Sc5Ru (space group C2/m)
functional: r2SCAN
volume: 22 Å³ per atom

CH2ON4 (space group #92)
functional: r²SCAN+rVV10
formation energy: -0.2 eV per atom

AgScSe2 (space group #164)
functional: r2SCAN
shear modulus: 22 GPa
Young's modulus: 59 GPa

magnesium aluminate spinel
functional: r²SCAN, quasi-harmonic to first order
mean linear thermal expansion at 300 K by r2SCAN: 5.7 10⁻⁶/K
mean linear thermal expansion from 300 to 1000 K by r2SCAN: 7.8 10⁻⁶/K
mean Grüneisen parameter at 300 K by r2SCAN: 1.15
thermal pressure coefficient at 300 K by r2SCAN: 3.32 MPa/K
observed: linear thermal expansion coefficient = 7.45 10⁻⁶/K, Grüneisen parameter = 1.4 (spinel, high-temperature limit)

WMnB2 (space group #38)
functional: r2SCAN
magnetic moment: 0.0 μB per atom

vanadium aluminum carbide MAX phase (space group #194)
functional: phonons alone in PBEsol, at 300 K
mean free path of electrons at 300 K: 8.1 nm

MgCu4In (space group F-43m)
functional: r2SCAN
shear modulus: 39 GPa
Young's modulus: 104 GPa

Ba3Lu4O9 (space group R3)
functional: HSE06, of the electrons alone, at long wavelengths
birefringence: 0.022
refractive index: 1.939

Co6H (space group #162)
functional: r2SCAN
largest atomic moment: 1.79 μB
magnetisation: 1.84 T
size of the spin polarisation at Fermi level: 65 %
lead of parallel spins over the best other order: 137 meV per magnetic atom

Sr2Pd3Sb4 (space group #139)
functional: r2SCAN
bulk modulus: 59 GPa

Sc8C2N3 (space group #12)
functional: r2SCAN
shear modulus: 71 GPa
Young's modulus: 181 GPa

Sr2NiWO6 (space group I4/m), (001) surface
functional: r²SCAN+U
surface energy: 1.3 J/m²

MgBeTe2 (space group #122)
functional: PBEsol, with HSE06's band energies
acoustic phonons' share of the electrons' resistance, to the nearest 5%: 5 %
momentum relaxation time of electrons: 54 fs
electron mobility from full matrix elements, along the best axis: 280 cm²/(V s)
size of the Seebeck coefficient with 10¹⁸ electrons per cm³, by that model: 320 μV/K
electrons' density-of-states mass on HSE06's bands: 0.38 mₑ
electron mobility in the basal plane, where the crystal is tetragonal, trigonal or hexagonal: 280 cm²/(V s)

orthorhombic gadolinium scandate
functional: Boltzmann equation in r²SCAN
share of the lattice thermal conductivity that is tunnelling between modes at 300 K by the Boltzmann equation in r2SCAN: 11.24 %
mean width of the phonons, as a share of their frequency, at 300 K by the Boltzmann equation in r2SCAN: 2.89 %

Ca10V6O25 (space group #174)
functional: Boltzmann equation in the hybrid HSE06
share of the lattice thermal conductivity that is tunnelling between modes at 300 K by the Boltzmann equation in HSE06: 58.15 %
ratio of the lattice thermal conductivity in HSE06 at 300 K in the best direction to that in the worst: 1.2
lattice thermal conductivity in HSE06 at 300 K in the worst direction: 1.10 W/(m K)
mean width of the phonons, as a share of their frequency, in HSE06 at 300 K: 7.4 %
mean lattice thermal conductivity at 300 K by the Boltzmann equation in HSE06: 1.17 W/(m K)

Li2RhGa (space group #216), (111)-oriented surface
functional: r2SCAN
surface energy: 0.9 J/m²